DFT results

Ru(PF3)5 on O-precovered Ru(0001) (5.0 O/nm²), surface cell area 1.59 nm²
functional: rev-vdW-DF2
sum of net atomic Bader charges over the adsorbate: -0.04 e
work-function difference between the surface with and without the adsorbate: -0.23 eV
top harmonic vibrational frequency of the adsorbed species: 908 cm⁻¹

COOH on the (211) surface of iridium precovered with 9.1 CO species per nm², surface cell area 1.09 nm²
functional: rev-vdW-DF2
sum of net atomic Bader charges over the adsorbate: -0.25 e
work-function difference between the surface with and without the adsorbate: -0.28 eV
top harmonic vibrational frequency of the adsorbed species: 3480 cm⁻¹

RhCl3 adsorbed on Rh(111) precovered with 9.9 O per nm², 1.01 nm² cell
functional: rev-vdW-DF2
remark: the layer rearranges into a higher form than its reference, and a lower one may exist; the search may have missed a lower arrangement of the layer
sum of net atomic Bader charges over the adsorbate: -0.11 e
work-function difference between the surface with and without the adsorbate: 0.13 eV
top harmonic vibrational frequency of the adsorbed species: 363 cm⁻¹